Computed values

When the band of the O-H stretch of weakly hydrogen-bonded OH bonded to Si (the higher in wavenumber of 2 such; one mode per cell) at the reacting site before the step Mg-O-H* + Hf(NMe2)4 → Mg-O-Hf(NMe2)3* + HNMe2 (earlier: MgCp2 binds at O-H and loses Cp as CpH, then H2O replaces the grafted group's Cp with OH, releasing CpH) on alpha-cristobalite SiO$_{2}$ (101) surface carrying 4.9 × 10¹⁴ single silanols/cm² (computational cell 1.6 nm² in area) is calculated with PBEsol (remark: such values missed their lab check in r2SCAN+rVV10; other bonds also changed, which the equation doesn't show), the band position (harmonic approximation) is 3519 cm^-1.